Simulation summary

Na₂TaWO₆ [#155] by r²SCAN → minimum over directions of the r2SCAN phonon-limited resistivity ρ at 300 K 19.82 micro-ohm cm, resistivity ratio of the least conductive to the most conductive direction at the r2SCAN level 2.65, phonon-limited resistivity at 77 K from the Ziman formula (r2SCAN) 1.72 micro-ohm cm, r2SCAN phonon-limited TCR at 300 K 0.484 % per K, electron transport lifetime τ_tr at 300 K (Drude model, r2SCAN) 18.7 fs, unscreened plasma frequency ω_p from the r²SCAN functional 3.24 eV
HfSiAs [#129] by r²SCAN → minimum over directions of the r2SCAN phonon-limited resistivity ρ at 300 K 13.33 micro-ohm cm, resistivity ratio of the least conductive to the most conductive direction at the r2SCAN level 5.03, phonon-limited resistivity at 77 K from the Ziman formula (r2SCAN) 2.45 micro-ohm cm, r2SCAN phonon-limited TCR at 300 K 0.376 % per K, Drude relaxation time at 300 K 10.0 fs, unscreened plasma frequency ω_p from the r²SCAN functional 5.20 eV
LiMgCoNiGe₂ [#99] by r²SCAN → minimum over directions of the r2SCAN phonon-limited resistivity ρ at 300 K 22.03 micro-ohm cm, resistivity ratio of the least conductive to the most conductive direction at the r2SCAN level 3.72, phonon-limited resistivity at 77 K from the Ziman formula (r2SCAN) 4.90 micro-ohm cm, r2SCAN phonon-limited TCR at 300 K 0.361 % per K, electron transport lifetime τ_tr at 300 K (Drude model, r2SCAN) 9.3 fs, unscreened plasma frequency ω_p from the r²SCAN functional 4.24 eV
Sc₃SiSe₂ [#12] by r²SCAN → minimum over directions of the r2SCAN phonon-limited resistivity ρ at 300 K 18.92 micro-ohm cm, resistivity ratio of the least conductive to the most conductive direction at the r2SCAN level 1.12, phonon-limited resistivity at 77 K from the Ziman formula (r2SCAN) 2.28 micro-ohm cm, r2SCAN phonon-limited TCR at 300 K 0.384 % per K, electron transport lifetime τ_tr at 300 K (Drude model, r2SCAN) 16.7 fs, unscreened plasma frequency ω_p from the r²SCAN functional 3.86 eV
ScTiNbB₆ [#160] by r²SCAN → minimum over directions of the r2SCAN phonon-limited resistivity ρ at 300 K 7.97 micro-ohm cm, resistivity ratio of the least conductive to the most conductive direction at the r2SCAN level 1.04, phonon-limited resistivity at 77 K from the Ziman formula (r2SCAN) 0.32 micro-ohm cm, r2SCAN phonon-limited TCR at 300 K 0.519 % per K, electron transport lifetime τ_tr at 300 K (Drude model, r2SCAN) 52.1 fs, unscreened plasma frequency ω_p from the r²SCAN functional 3.41 eV
Nb₄C₃O₂ [#166] by r²SCAN → minimum over directions of the r2SCAN phonon-limited resistivity ρ at 300 K 97.55 micro-ohm cm, resistivity ratio of the least conductive to the most conductive direction at the r2SCAN level 21.74, phonon-limited resistivity at 77 K from the Ziman formula (r2SCAN) 20.81 micro-ohm cm, r2SCAN phonon-limited TCR at 300 K 0.386 % per K, electron transport lifetime τ_tr at 300 K (Drude model, r2SCAN) 2.7 fs, unscreened plasma frequency ω_p from the r²SCAN functional 3.54 eV
CaMg [#221] by r²SCAN → minimum over directions of the r2SCAN phonon-limited resistivity ρ at 300 K 8.22 micro-ohm cm, resistivity ratio of the least conductive to the most conductive direction at the r2SCAN level 1.00, phonon-limited resistivity at 77 K from the Ziman formula (r2SCAN) 1.35 micro-ohm cm, r2SCAN phonon-limited TCR at 300 K 0.358 % per K, electron transport lifetime τ_tr at 300 K (Drude model, r2SCAN) 16.5 fs, unscreened plasma frequency ω_p from the r²SCAN functional 6.02 eV
PrCuIn [P-62m] by r²SCAN → minimum over directions of the r2SCAN phonon-limited resistivity ρ at 300 K 44.01 micro-ohm cm
MgAuSb [#216] by r²SCAN → minimum over directions of the r2SCAN phonon-limited resistivity ρ at 300 K 26.98 micro-ohm cm, resistivity ratio of the least conductive to the most conductive direction at the r2SCAN level 1.00, phonon-limited resistivity at 77 K from the Ziman formula (r2SCAN) 5.14 micro-ohm cm, r2SCAN phonon-limited TCR at 300 K 0.351 % per K, electron transport lifetime τ_tr at 300 K (Drude model, r2SCAN) 29.0 fs, unscreened plasma frequency ω_p from the r²SCAN functional 2.50 eV
Mg₃Zr₉C₂N₁₀ [#164] by r²SCAN → minimum over directions of the r2SCAN phonon-limited resistivity ρ at 300 K 18.26 micro-ohm cm, resistivity ratio of the least conductive to the most conductive direction at the r2SCAN level 1.17, phonon-limited resistivity at 77 K from the Ziman formula (r2SCAN) 1.23 micro-ohm cm, r2SCAN phonon-limited TCR at 300 K 0.483 % per K, electron transport lifetime τ_tr at 300 K (Drude model, r2SCAN) 11.2 fs, unscreened plasma frequency ω_p from the r²SCAN functional 4.76 eV
Mg2HfB6 [P6/mmm] by r²SCAN → minimum over directions of the r2SCAN phonon-limited resistivity ρ at 300 K 9.10 micro-ohm cm, resistivity ratio of the least conductive to the most conductive direction at the r2SCAN level 1.73, phonon-limited resistivity at 77 K from the Ziman formula (r2SCAN) 0.42 micro-ohm cm, temperature coefficient of the phonon-limited resistivity at 300 K 0.579 % per K, electron transport lifetime τ_tr at 300 K (Drude model, r2SCAN) 17.4 fs, unscreened plasma frequency ω_p from the r²SCAN functional 5.16 eV
Sc5Co2 [C2/c] by r²SCAN → minimum over directions of the r2SCAN phonon-limited resistivity ρ at 300 K 286.34 micro-ohm cm